DFT results

Task: estimate the r²SCAN-D4//rev-vdW-DF2 result for solid-phase Hf(C₅H₅)₂Cl₂ (molecular crystal, P-1 symmetry, primitive-cell Z = 4, hypothetical structure with the Zr analogue as template) (remark: the same calculation in rev-vdW-DF2 missed its lab check on differences between like compounds).
Answer: magnitude of the static lattice energy (vibrations neglected) 97.0 kJ/mol, ΔH_subl at T = 298 K 91.7 kJ/mol and D4 London dispersion contribution to the sublimation energy (no vibrations) 50.5 kJ/mol

Q: What does ωB97M-V//ωB97X-D3(BJ) give for the gas-phase dissociative ionization e⁻ + CrOCl2 → CrCl2⁺ + O + 2 e⁻ (remark: not checked against measurements; unsure, as CCSD(T) disagrees)?
A: The thermochemical onset at 0 K is 14.19 eV.

Task: estimate the transition-state theory on optB88-vdW//r²SCAN+rVV10 result for the reaction O-H* + Si(OH)(OtBu)3 → O-Si(OH)(OtBu)2* + tBuOH (Si(OH)(OtBu)3 = tris(tert-butoxy)(hydroxy)silane) on a-SiO₂ (4.1 OH/nm²) (1.45 nm² surface unit cell, gas-phase pressure of 10 Pa) (remark: r2SCAN+rVV10 missed its lab check on sticking probabilities; one patch of a glass that a learned potential made; the slab has a lower form; with estimated vibrations).
Answer: log10 of the site-normalized net reaction rate in s⁻¹ at 150 °C, with competing channels neglected -6.3, log10 of the site-normalized net reaction rate in s⁻¹ at 250 °C, with competing channels neglected -2.9, log10 of the site-normalized net reaction rate in s⁻¹ at 350 °C, with competing channels neglected -1.9 and log10 of the site-normalized net reaction rate in s⁻¹ at 450 °C, with competing channels neglected -2.3

Q: What does r²SCAN-D4//ωB97X-D3(BJ) give for the entrance-channel complex for MoO₂Br₂(g) + HOSiH₂OSiH₂OH(g) → MoO(OSiH₂OSiH₂OH)(OH)Br₂(g) (singlet; path: proton relay through the neighboring OH; second reactant: a molecular model of a pair of neighbouring silanols; surface modeled: silica) (remark: not checked against measurements)?
A: The enthalpy relative to the separated reactants at 298 K is -46.3 kJ/mol.

Q: What does RPBE give for the Hᵢ defect in tungstenite (tungsten disulfide) (#194) (2H structure with measured lattice constants, Cs-symmetric defect in charge state -1)?
A: The d(H–S) at the defect is 1.511 Å.

Task: estimate the B2GP-PLYP-D3(BJ)//ωB97X-D3(BJ) result for the gas-phase dissociative ionization e⁻ + InCl2(dmp) → InCl2⁺ + dmp + 2 e⁻ (dmp: 3-dimethylaminopropyl) (remark: not checked against measurements).
Answer: thermochemical onset at 0 K 11.74 eV

Task: estimate the r²SCAN ΔSCF on r²SCAN+rVV10 geometries result for an N atom (in C9H24HfN3; bonded to 2 C and Hf) of the adsorbed product of the step Hf(NEtMe)4 → Hf(NEtMe)3* + NEtMe* on clean (-111) face of HfO₂ in the monoclinic phase (adsorbed at a surface density of 0.76 × 10¹⁴ per cm²) (remark: not checked against measurements; the product may have lower forms).
Answer: N 1s binding energy shift vs. N bound to 2 C and Hf in gaseous TEMAH 0.15 eV, initial-state component of the N 1s XPS chemical shift relative to nitrogen bonded to 2 C and Hf in gaseous tetrakis(ethylmethylamido)hafnium 1.11 eV and final-state contribution to the N 1s core-level shift relative to N bonded to 2 C and Hf in gas-phase Hf(NEtMe)4 -0.96 eV

Q: What does r²SCAN+rVV10 give for a single Co adatom on bare tetragonal W2N(001), of the β-Mo2N type (remark: this method missed its lab check on metal adatoms; the adatom is metastable, as it's lower once it enters or rearranges the surface; the slab's magnetism may be an artefact; the surface is metastable, as it has a lower form)?
A: The adsorption energy relative to the free atom (negative = bound) is -4.175 eV.